Calculated properties

Mo₄Ti [R3̄m]; r2SCAN+rVV10; V/N 15.5 A^3/atom
Sc2HfIn3 [P4/mmm]; r²SCAN; V/N 21.9 A^3/atom
ordered SnS₀.₅Se₁.₅ [Cm]; PET-OMat-S+D3(BJ) (machine-learned potential); V/N 25.0 A^3/atom
Ti4Al3 [Cmmm]; SevenNet-0 (machine-learned potential); V/N 16.7 A^3/atom
CdSnYb [P6̄2m]; r²SCAN; V/N 25.7 A^3/atom
Au₂Ta₃ [I4/mmm]; EAM (force field) (remark: doubtful: it relaxed to a cell whose proportions differ from the given one's by over 8%); V/N 18.2 A^3/atom
Mg₂Sc₂Zr [Fmmm]; SevenNet-0 (machine-learned potential); V/N 23.5 A^3/atom
Ta₅W [Cmmm]; PET-OMat-S (machine-learned potential); V/N 17.9 A^3/atom